First-principles data

elementary reaction TaNF2* + H* → TaNF* + HF* on ε-TaN(10-11) with N termination by rev-vdW-DF2 (remark: the saddle is only one stage's, and another may be higher; freeing the products takes more than this barrier; DFT didn't follow the whole path; a reactant or product has no intact minimum) → Ta-F distance in the transition state (breaking bond) 3.23 Å, F-H distance in the transition state (forming bond) 0.96 Å, magnitude of the transition state's imaginary frequency (rigid slab) 69 cm-1, net Bader charge on the adsorbate in the transition state -0.37 e, zero-point correction to the forward barrier 0.00 eV
TaF4(a) → TaF3(a) + F(a) on the Al-terminated (110) face of Al3Ta by rev-vdW-DF2 → Ta-F distance in the transition state (breaking bond) 2.75 Å, magnitude of the transition state's imaginary frequency (rigid slab) 79 cm-1, net Bader charge on the adsorbate in the transition state -2.10 e, zero-point correction to the forward barrier 0.00 eV